Task: estimate the rev-vdW-DF2 result for SiCl2SiCl3 on the Si-terminated (111) surface of NiSi2.
Answer: shortest Si_ads–Si_surf distance 2.36 angstrom, maximum Cl-Si bond length within the adsorbate 2.08 angstrom and silicon–silicon bond length in the adsorbate 2.36 angstrom

Task: estimate the rev-vdW-DF2 result for SiH3SiHSiH3 adsorbed on Si-terminated TiSi2(111) (Strukturbericht C54).
Answer: shortest Si_ads–Si_surf distance 2.62 angstrom, nearest surface Ti distance from adsorbate Si 2.78 angstrom, maximum Si-H bond length within the adsorbate 1.51 angstrom and silicon–silicon bond length in the adsorbate 2.37 angstrom

Task: estimate the rev-vdW-DF2 result for SiBr2N(CH3)2 adsorbed on Si-terminated ZrSi2(021) (axes c < a < b).
Answer: shortest Si_ads–Si_surf distance 2.32 angstrom, nearest surface Zr distance from adsorbate Br 3.12 angstrom, internal C-N bond length of the adsorbate 1.46 angstrom, internal N-Si bond length of the adsorbate 1.71 angstrom and maximum Si-Br bond length within the adsorbate 2.30 angstrom

Task: estimate the rev-vdW-DF2 result for Si-terminated hexagonal MoSi2(10-11) with adsorbed SiCl2I (remark: the surface itself rearranges; some starts fell apart, so it may be short-lived).
Answer: shortest Si_ads–Si_surf distance 2.35 angstrom, nearest surface Si distance from adsorbate I 2.90 angstrom, nearest surface Mo distance from adsorbate I 2.92 angstrom, internal Cl-Si bond length of the adsorbate 2.07 angstrom and internal Si-I bond length of the adsorbate 2.67 angstrom